According to PET-OMat-S (machine-learned potential), AuPdZn$_2$(110) (Fm$\bar{3}$m) (t$_{film}$ = 8.8 Å) has a surface energy γ of 0.84 J m-2.

At the DFT (PBEsol) level, CrB-type niobium monoboride(001) (t$_{film}$ = 4.8 Å) shows an electronic DOS in a window of about ±0.2 eV centered on the Fermi energy of 0.398 states/eV per atom.

At the DFT (r2SCAN) level, the V$_{Al}^{0}$ defect (next to 6 Al, 2 Rh and 6 Ru) in Ru$_2$RhNiAl$_4$ (Pmm2) (32 atoms/cell) shows a mean outward displacement of first-shell atoms from the defect site of -0.014 Å and a largest displacement magnitude among host-lattice atoms of 0.066 Å.

According to PET-OMat-S (machine-learned potential), the As$_{In}^{0}$ defect (site 2 of 4) in In$_4$P$_3$As (R3m) (+1% biaxial strain in the (0001) plane (cubic {111}), 32-atom supercell, referenced to the pure elements) has a formation energy of 1.61 eV.